HSE gives a boron-for-carbon substitution next to a phosphorus-for-carbon substitution in 4H-silicon carbide (4H polytype, charge +1, spin 1/2, on the quasi-cubic site of C and the quasi-cubic site of C, about C1 symmetry, nucleus: P with 4 Si at 2.15 to 2.17 Å, part of the defect, 3.02 Å from the atom with the most spin) (remark: the isotropic part lacks core polarization) a principal ³¹P hyperfine value (smallest in size) of 39.5 MHz, a principal ³¹P hyperfine value (middle in size) of 42.4 MHz and a principal ³¹P hyperfine value (largest in size) of 157 MHz.
rev-vdW-DF2 gives the band of the Si-H stretch of SiH bonded to Ge and two Si (one mode per cell) at the reacting site before the step Br* + H* → HBr(g) (at two bonded surface atoms (Ge-Br and Ge-H)) on Si(110) covered with hydrogen except at the reacting site (1.3 nm² supercell) a mean length of the stretching bonds of 1.505 Å.
r2SCAN ΔSCF on r2SCAN+rVV10 geometries gives an O atom (bonded to 2 H, and to Hf of the surface; donating an H bond to O) of intact adsorbed H2O on fluorinated m-HfO2(001) with 7.6 bridging F/nm² (at a coverage of 0.95/nm²) (remark: not checked against measurements; one of several forms of this termination; the surface is metastable, as it has a lower form) a core-level O 1s binding-energy shift (relative to O bonded to 2 H in gaseous H2O) of 0.15 eV, an initial-state part of the O 1s shift (relative to O bonded to 2 H in gaseous H2O) of 2.31 eV and a final-state (screening) part of the O 1s shift (relative to O bonded to 2 H in gaseous H2O) of -2.16 eV.
r²SCAN predicts that amorphous Ni50Ta50 with one added Y atom (largest interstitial voids as initial sites, relaxed, arithmetic mean over sites) (remark: a learned potential made the glass) has a Bader charge of Y (at the easiest hop's saddle) of 1.33 e, a Bader volume of Y (at the easiest hop's saddle) of 13.9 Å³, a magnetic moment of Y (at the easiest hop's saddle) of 0 μB and a distance from Y to its nearest atom (at the easiest hop's saddle) of 2.54 Å.
LDA on r2SCAN+rVV10 geometries gives a shorted parallel-plate capacitor made of (0001)-oriented WZ Ga0.67Sc0.33N and (111)-oriented, carbon-terminated TaC electrodes (thickness = 8 cation planes, lower-concentration cation in ordered zigzag chains, misfit strain applied to the rock-salt TaC electrodes, abrupt interfaces and a single domain assumed) (remark: the same calculation in r2SCAN+rVV10 missed its lab check; includes any change in the interface's bonding) a change in the electron barrier on polarization switching (pointing away from the electrode minus toward it) of -0.27 eV.
HSE06 on r2SCAN geometries predicts that an O atom (bonded to 3 Ga; 2.62 Å from the defect) at interstitial H (charge -1; as H on metal; nearest metals Ga at 1.5 Å, Ga at 2.5 Å, Ga at 2.8 Å, Ga at 2.9 Å and Ga at 2.9 Å) in amorphous Ga-Zn mixed oxide with a molar Ga-to-Zn ratio of 5:1 (remark: such values missed their lab check; a learned potential made the glass; usually not the lowest form at this charge; includes a lasting rearrangement of the glass) has a quadrupole coupling C_Q of ¹⁷O of 4.28 MHz.
RPBE//rev-vdW-DF2 gives the reaction Al(C2H5)3* → Al(C2H5)2* + C2H5* on Al/Sc-terminated Al3Sc(111) precovered with 2.5 Me-amd per nm² (2.03 nm² cell, Me-amd: N,N'-dimethylacetamidinate) (remark: the layer rearranges into a higher form than its reference, and a lower one may exist) an energy of the transition state relative to the gas-phase reactant of 1.66 eV.
r2SCAN molecular dynamics predicts that one impact of a neutral 50 eV Ar atom on low-quartz SiO2(0001) with 9.7 geminal silanols per square nanometre, in which 6.3 OH per square nanometre have been exchanged for Cl (normal incidence, impact parameters 1.52 Å to Cl (0.7 Å above the surface) and 1.33 Å to O (2.2 Å below), slab at 0 K, depth measured from the topmost host atom, positive inward) (remark: the total energy wasn't well conserved; one trajectory, not a mean) has a kinetic energy of the slab (at 0.8 fs) of 0.00 eV, a kinetic energy of the slab (at 5 fs) of 0.00 eV, a kinetic energy of the slab (at 9.2 fs) of 0.00 eV, a kinetic energy of the slab (at 13.4 fs) of 0.08 eV, a kinetic energy of the slab (at 17.7 fs) of 0.99 eV and a kinetic energy of the slab (at 22.2 fs) of 3.81 eV.